Calculated properties

MgZnO2 (Pmc21) with Si on 12.5% of the Mg sites (2.6×10²¹ cm⁻³), ordered alloy, periodic array of neutral dopants, at the undoped r2SCAN lattice by r2SCAN (remark: not checked against measurements) → spin–orbit coupling (SOC) contribution to the Fermi level position above the conduction band bottom for rigid-band filling of the pure host to the same electron density 0.000 eV
a-TiSi$_{2}$O$_{6}$, one N2 molecule, lowest-energy interstitial site of one cell, centre 2.55 Å from the nearest pristine host atom, shortest contact with the host N···Ti 2.40 Å by PBE0-D3(BJ) on r2SCAN+rVV10 geometries (remark: not checked against measurements; a learned potential made the glass) → incorporation energy relative to the isolated gas species (negative if bound) -0.11 eV
the reaction MoBr* → Mo* + Br* on Mo/Si-terminated tetragonal MoSi2(110) by rev-vdW-DF2 (remark: the saddle has no imaginary mode on a rigid slab) → Mo-Br bond length in the transition state (breaking bond) 4.88 angstrom, Bader charge on the adsorbate in the transition state (net) -0.51 e, ΔZPE‡ (forward) -0.01 eV
gaseous propionic acid (EtCOOH), O atom (bonded to C), isolated molecular species by all-electron r2SCAN ΔSCF on r2SCAN+rVV10 geometries → O 1s chemical shift referenced to the oxygen atom bonded to 2 H in the free H$_{2}$O molecule -1.86 eV